Simulation summary

| Formula | Space group | Theory | Result | measured |
|---|---|---|---|---|
| NiRhCo2P2 | P-62m, #189 | DFT (PBE) | magnetic moment 0.14 μB/atom | - |
| hcp scandium | - | PET-OMat-S (machine-learned potential) | K0 50 GPa | bulk modulus = 56.6 GPa (α, close-packed hexagonal, 300 K) |